{"formula": "Cs1 Na1 S1", "sg": "P4/nmm", "xc": "GW (G0W0@LDA)", "computed VBM–CBM gap [eV]": 3.54}
{"formula": "Mo1 Re1 S2 Se1 Te1", "sg": "Pm", "case": "1 + 1 superlattice", "xc": "rev-vdW-DF2", "formation energy [eV atom⁻¹]": -0.43}
{"formula": "Mo1 S1 Te1", "case": "two-dimensional crystal", "xc": "optB88-vdW", "remark": "doubtful", "electron affinity (EA) [eV]": 3.62}
{"formula": "S1 Se1 W1", "case": "two-dimensional crystal, two layers, turned 180°, S over Se", "xc": "LAK", "remark": "doubtful", "electron affinity (EA) [eV]": 3.18}
{"formula": "Ga1 In1 S2", "case": "two-dimensional crystal, two layers, parallel, S over Ga", "xc": "HSE06+D3(BJ)", "computed VBM–CBM gap [eV]": 2.27}
{"formula": "Ba3SrBi2", "sg": "Immm", "xc": "MACE-MPA-0 (machine-learned potential)", "formation energy [eV atom⁻¹]": -0.78}
{"formula": "Co2 Fe2 Ni2 Pd1 Pt1", "sg": "R3m", "case": "1 + 1 superlattice", "xc": "EAM (force field)", "elastic constant C44 [GPa]": 45.26}
{"formula": "Hf2 N6 Nb1 V1 Zr2", "sg": "P3m1", "case": "1 + 1 superlattice", "xc": "PET-OMat-S (machine-learned potential)", "remark": "not the ground state", "formation energy [eV atom⁻¹]": -1.53}
{"formula": "Ni1 Sn1", "sg": "P6_3/mmc", "xc": "DFT-r2SCAN", "density of states N(E) averaged over approximately EF ± 0.4 eV [states/eV per atom]": 0.485}
{"formula": "In2GaAlAs4", "sg": "Pmm2", "xc": "DFT-PBE", "volume per atom [A^3/atom]": 26.5}
{"formula": "Al2 As1 In2 P1 Sb2", "sg": "Pmm2", "case": "2 + 2 superlattice", "xc": "DFT-PBE", "mass per unit volume [g/cm3]": 4.564, "mean nearest-neighbor separation [angstrom]": 2.584, "a [angstrom]": 4.301, "unit-cell parameter b [angstrom]": 4.362, "length of lattice vector c [angstrom]": 24.55, "mean As–neighbor distance (4 nearest neighbors) [angstrom]": 2.610}
{"formula": "Ga1 In1 Te2", "case": "two-dimensional crystal, two layers, parallel, Te over Ga", "xc": "PBE0+D3(BJ)-ATM", "computed VBM–CBM gap [eV]": 2.01}
{"formula": "Li1 Rb1 Se2", "sg": "P6_3/mmc", "xc": "PBE+D3(BJ)", "electron effective mass [m₀]": 0.63}
{"formula": "Al4 Cu1 Nb1 Ru1 Ti1", "sg": "P-4m2", "case": "2 + 2 superlattice", "xc": "DFT-PBEsol", "formation energy [eV atom⁻¹]": -0.30}
{"formula": "Bi1 In2 Sb1 Se4", "sg": "C2/m", "xc": "PET-OMat-S (machine-learned potential)", "B0 [GPa]": 41}
{"formula": "Pd1 Pt1 Se2 Te2", "sg": "P2", "case": "2 + 2 superlattice", "xc": "AM05", "density of states N(E) averaged over approximately EF ± 0.4 eV [states/eV per atom]": 0.408}